DFT results

| compound | symmetry | case | theory | result |
|---|---|---|---|---|
| AlBiS2 (11-20) | R-3m, No. 166 | slab thickness = 10.5 Å | rev-vdW-DF2 | calculated band gap 0.39 eV |
| MgZr2In (100) | I4/mmm, No. 139 | slab thickness = 10.9 Å | GGA-PBEsol | density of states within about 0.2 eV of the Fermi energy 1.115 states/eV per atom |